formula & case & functional & remark & result \\
\hline
(101) surface of α-cristobalite SiO$_2$ with a single-silanol density of 4.9 nm⁻² & N atom (in C8H21HfN2O2; bonded to 2 C and Hf; one of 2 alike) of the adsorbed product of the step O-Hf(NEtMe)3* + glycol → O-Hf(NEtMe)2(OCH2CH2OH)* + HNEtMe (earlier: Hf(NEtMe)4 binds at O-H and loses NEtMe as HNEtMe), coverage = 0.61/nm2 & PBEsol ΔSCF on r2SCAN+rVV10 geometries & its lab check passed, but had no case like this; the product may have lower forms & core-level N 1s binding energy (from the vacuum level of the adsorbate-free surface, calibrated to one measured line) 403.19 eV \\
InGaZnO$_4$ with an amorphous structure & O atom (neighbours Ga at 1.81 Å (which has 4 O), Zn at 1.96 Å (4 O), Zn at 1.96 Å (4 O); 2.81 Å from the defect) at an O vacancy (charge 0; the missing O was bonded to 1 In, 1 Ga and 2 Zn; nearest metals In at 1.7 Å, Ga at 1.7 Å, Zn at 2.4 Å, Zn at 2.8 Å and In at 3.6 Å) & r2SCAN with a full core hole & such values missed their lab check; a learned potential made the glass & shift of the onset of the O K-edge absorption (relative to the same atom without the defect) -0.45 eV; shift of the centroid of the O K-edge absorption (relative to the same atom without the defect) 0.46 eV \\
baddeleyite-type hafnium oxide & Rh in an interstitial position, μ$_{tot}$(q = +2) = 1 μB, μ$_{tot}$(q = +1) = 0 μB & DD-r2SCAN & - & mass-weighted displacement ΔQ between the charge states (+2/+1) 2.44 amu^½ Å; largest displacement of an atom between the charge states (+2/+1) 0.16 Å \\